Formula; System; Functional; Remark; Result
amorphous SiO2 with 4.1 OH groups/nm²; "O atom (in C3H7AlO; bonded to C and Al; accepting an H bond from O) of the adsorbed product of the step O-H* + O-AlMe(OiPr)* → (O)2Al(OiPr)* + CH4 (earlier: AlMe2(OiPr) monomer binds at O-H and loses Me as CH4), surface coverage 0.69 nm⁻²"; PBEsol ΔSCF on r2SCAN+rVV10 geometries; "its lab check passed, but had no case like this; one small patch, and a learned potential made the glass; the surface is metastable, as it has a lower form; the product may have lower forms"; "binding energy Eb of the oxygen 1s level with respect to the vacuum level of the surface without adsorbates (calibrated to one measured line) 537.61 eV; O 1s core-level shift with respect to the substrate line -0.56 eV"
clean monoclinic HfO2(-111) slab; "surface O atom (bonded to 2 Hf, and to C of the adsorbate; level with the adsorbate-free surface's top heavy atom) beside intact adsorbed HCOOH, surface coverage 0.76 nm⁻²"; r2SCAN ΔSCF on r2SCAN+rVV10 geometries; "its lab check passed, but had no case like this; at best metastable, as a reacted form is lower"; "binding energy Eb of the oxygen 1s level with respect to the vacuum level of the surface without adsorbates (calibrated to one measured line) 536.69 eV; O 1s core-level shift with respect to the substrate line 1.20 eV; initial-state contribution to the O 1s core-level shift relative to the substrate peak 0.36 eV; relaxation contribution to the O 1s chemical shift with respect to the substrate peak 0.84 eV"
hydroxylated α-Al2O3(0001) termination with 15.3 μ-OH/nm²; "surface O atom (bonded to H and 2 Al, and to Al of the adsorbate; donating 2 H bonds to O; 0.2 Å above the adsorbate-free surface's top heavy atom) beside reacted AlMe (turned into CH4Al (with H from the slab, on O)), surface coverage 0.73 nm⁻²"; PBEsol ΔSCF on r2SCAN+rVV10 geometries; "its lab check passed, but had no case like this; other products may be lower"; "binding energy Eb of the oxygen 1s level with respect to the vacuum level of the surface without adsorbates (calibrated to one measured line) 536.62 eV; O 1s core-level shift with respect to the substrate line 2.28 eV"